First-principles data

Te6O11Br2 (Cmcm), Bi substituting for Te (3-fold site), 1 in 12 / r2SCAN+rVV10 (remark: doubtful: it includes the strain energy of another functional's geometry) / energy of substitution 0.30 eV
Fe2BaPAs(100) slab (I4mm), 3.8 Å slab / WC (remark: doubtful: it includes the strain energy of another functional's geometry) / specific surface energy 1.60 J m⁻²